Simulation summary

- CaCo2O4 in Pmmn: r2SCAN+rVV10 enthalpy of formation -2.0 eV atom⁻¹
- ordered NbTe1.5Se0.5, sheet: LDA (remark: doubtful: it includes the strain energy of another functional's geometry) enthalpy of formation -0.5 eV atom⁻¹
- NbPt3Se8 in P2/m: r2SCAN+rVV10 (remark: doubtful: it includes the strain energy of another functional's geometry) enthalpy of formation -0.5 eV atom⁻¹
- monoclinic HfTa3C4 in C2/m, No. 12: PET-OMat-S (machine-learned potential) enthalpy of formation -0.8 eV atom⁻¹
- monoclinic In4Ga2Sb3As3 in Cm, No. 8: PET-OMAD-S (machine-learned potential) enthalpy of formation -0.1 eV atom⁻¹
- orthorhombic In2Al2P3Sb in Amm2, No. 38, ordered Ima2 structure: PET-MAD-S 1.6+D3(BJ) (machine-learned potential) enthalpy of formation -0.4 eV atom⁻¹
- rhombohedral TiMoCN in R3m, No. 160: PBE enthalpy of formation -0.7 eV atom⁻¹
- orthorhombic GaAlO3 in Imma, No. 74: SevenNet-0 (machine-learned potential) enthalpy of formation -2.3 eV atom⁻¹